With r2SCAN+SOC, we obtain for a (101) slab of calcium ruthenium boride (CaRuB) (P4/nmm, #129) (10.6 Å slab) a surface energy of 1.24 J/m2.

Calculations on a (110) slab of Ag-Cu-Al compound Ag3CuAl3 (I4mm, #107) (10.5 Å slab) with vdW-DF-cx (remark: doubtful: the k-mesh, or the interpolation on it, may be too coarse) yield a work function of 4.32 eV.

With r2SCAN+SOC, we obtain for germanium incorporated on the tin sublattice (GeSn) (next to 4 Au and 2 Sb) in gold tin antimonide (AuSn3Sb2) (I4/mmm, #139) (1/15 substitution) (remark: doubtful: it includes the strain energy of another functional's geometry) a substitution energy of 0.80 eV.

With vdW-DF-cx, we obtain for the (010) surface of Ba3LaO4 (C2/m) (3.8 Å film) a density of states within about 0.2 eV of the Fermi level of 0.347 states/eV per atom.

Calculations on lead incorporated on the indium sublattice (PbIn) (site 2 of 4) in In4Ga3P3Sb4 (P1, #1) (1/8 substitution) with GGA-PBEsol (remark: doubtful) yield a substitution energy of 0.90 eV.

Calculations on a (010) slab of silver zinc fluoride (Ag2ZnF5) (Cmcm, #63) (10.8 Å slab) with HISS yield a theoretical band gap of 0.00 eV.

With HSE, we obtain for a (001) slab of platinum telluride (Pt8Te) (I4/mmm, #139) (5.9 Å slab) (remark: doubtful: it includes the strain energy of another functional's geometry) a surface energy of 1.61 J/m2.

Calculations on a (11-20) slab of Pd-Au-In-Sn compound Pd3Au2In2Sn (R3m, #160) (4.4 Å slab) with GGA-PBEsol yield a theoretical band gap of 0.00 eV.

Calculations on the Cs-K-Li-Bi compound Cs3K2LiBi2 (R-3m, #166) with MACE-MPA-0 (machine-learned potential) yield a shear modulus (Hill average) of 5.69 GPa, a Young's modulus (Hill average) of 14.69 GPa, an elastic constant C11 of 20.44 GPa, an elastic constant C12 of 8.16 GPa, an elastic constant C13 of 4.21 GPa and an elastic constant C33 of 32.04 GPa.

With r²SCAN, we obtain for antimony incorporated on the selenium sublattice (SbSe) (next to 2 Cd and 2 Mg) in MgCd2SeTe2 (P1, #1) (1/6 substitution) a substitution energy of 2.55 eV.

With LDA, we obtain for the (11-20) surface of KInSbH (R3m) (6.8 Å film) an electron affinity of 3.52 eV.

With HSE, we obtain for the (010) surface of Mg2Cd2HgS5 (Cm) (8.2 Å film) an ionization potential of 6.76 eV.